First-principles data

Crystal & Symmetry & Case & Theory & Remark & Result \\
\hline
InAlP2 & P3m1 & P = 4 GPa & mBEEF & - & cell volume per atom 22 Å3/atom \\
Zr2VMo & Fm-3m & - & MACE-MPA-0 (machine-learned potential) & not the ground state & formation enthalpy 0.1 eV atom⁻¹ \\